First-principles data

AlH(CH3)2* → AlH(CH3)* + CH3* over NiAl(110) terminated by Al and Ni, cyclopentadienyl precoverage 2.4 nm⁻², lateral cell area: 1.64 nm² by harmonic transition-state theory on r²SCAN+rVV10//rev-vdW-DF2 (remark: the same calculation in rev-vdW-DF2 missed its lab check on clean surfaces' barriers; the search may have missed a lower arrangement of the layer) → log10 of the backward rate constant in s⁻¹ (300 °C, per site at unit coverages) 9.2
reaction Ir(cod)(Cp)* → Ir(Cp)* + cod* on Ir(211), cod: 1,5-cyclooctadiene by harmonic transition-state theory on optB88-vdW//rev-vdW-DF2 (remark: the same calculation in rev-vdW-DF2 missed its lab check on barriers; the barrier may be far too high, as the path may not begin at the reactant's lowest pose; only an estimate, as no saddle converged) → log10 of the backward rate constant in s⁻¹ (300 °C, per site at unit coverages) -39.2, log10 of the reaction probability per collision from the gas (300 °C) -8.8
reaction Cu(hfac)(vtms)* → Cu(CF3C(O)CC(CF3)O)(vtms)* + H* on Al/Cu-terminated θ-CuAl2(101), hfac: hexafluoroacetylacetonate, vtms: vinyltrimethylsilane, SiC5H12 by harmonic transition-state theory on rev-vdW-DF2 (remark: this method missed its lab check on barriers; a bond is so stretched that an adsorbate may be little more than its pieces; a much lower path may exist) → log10 of the backward rate constant in s⁻¹ (300 °C, per site at unit coverages) -0.6
reaction HCl* → Cl* + H* on Al/Rh-terminated RhAl(110) precovered with 8.9 O per nm², lateral cell area: 1.01 nm² by harmonic transition-state theory on RPBE//rev-vdW-DF2 (remark: the surface itself rearranges; the saddle has no imaginary mode on a rigid slab; may include a further rebuilding of the surface) → log10 of the backward rate constant in s⁻¹ (300 °C, per site at unit coverages) 2.1
dissociation of adsorbed HI into adsorbed H and I on Rh(111) with 7.0 preadsorbed Cl atoms per nm², lateral cell area: 1.01 nm² by harmonic transition-state theory on rev-vdW-DF2 (remark: this method missed its lab check on clean surfaces' barriers) → log10 of the backward rate constant in s⁻¹ (300 °C, per site at unit coverages) 4.6
reaction RuO(cymene)* → RuO* + cymene* on Ru(10-15), cymene: p-cymene by harmonic transition-state theory on RPBE//rev-vdW-DF2 → log10 of the backward rate constant in s⁻¹ (300 °C, per site at unit coverages) 8.8
reaction Hf(cyclo[CCHCHCHCH])CpCl2* → HfCpCl2* + cyclo[CCHCHCHCH]* on Si-terminated HfSi(210) (axes b < c < a) by harmonic transition-state theory on optB88-vdW//rev-vdW-DF2 (remark: the same calculation in rev-vdW-DF2 missed its lab check on barriers; no saddle was found on the path) → log10 of the backward rate constant in s⁻¹ (300 °C, per site at unit coverages) 2.4
CH3CH2OH* → CH3CH2O* + H* on acac-precovered Mo(110) (2.3 acac/nm²), 1.75 nm² cell, acac: acetylacetonate by harmonic transition-state theory on RPBE//rev-vdW-DF2 (remark: the layer has a lower arrangement that the search missed; the barrier may be too high, as the path starts above the reactants' lowest state) → log10 of the backward rate constant in s⁻¹ (300 °C, per site at unit coverages) -1.9